Calculated properties

1. reduced-density amorphous InGaZnO₄ (ρ = 4.75 g cm⁻³), O atom (bonded to 1 Ga and 2 Zn; 3.51 Å from the defect) at an O vacancy holding one H (charge +1; as H on metal; the missing O was bonded to 1 Ga and 2 Zn; nearest metals Ga at 1.8 Å, Zn at 2.1 Å, Zn at 2.8 Å, In at 3.1 Å and Ga at 3.7 Å): HSE06 on r2SCAN geometries (remark: such values missed their lab check; a learned potential made the glass) nuclear quadrupole coupling constant C_Q of ¹⁷O 4.74 MHz
2. amorphous InZnO_x (In/Zn = 2/1), O atom (bonded to 3 In and 1 Zn; 3.08 Å from the defect) at an O vacancy (charge +2; the missing O was bonded to 3 In; nearest metals In at 2.2 Å, In at 2.4 Å, In at 2.6 Å, In at 3.2 Å and Zn at 3.3 Å): HSE06 on r2SCAN geometries (remark: such values missed their lab check; a learned potential made the glass; the sign means little, as η is near 1) nuclear quadrupole coupling constant C_Q of ¹⁷O 2.90 MHz